Simulation summary

DFT (r2SCAN) run on Cs4Ag2Te3 (space group Cmcm) finished: E_form = -0.90 eV/atom
DFT-PBE run on SrPtAl2 (space group Cmcm) finished: E_form = -0.80 eV/atom
DFT (r2SCAN) run on Ca2Ni7ZnB2 (space group R-3m, no. 166) finished: E_form = -0.22 eV/atom
rev-vdW-DF2 run on IrPSe (space group P213) finished: E_form = -0.64 eV/atom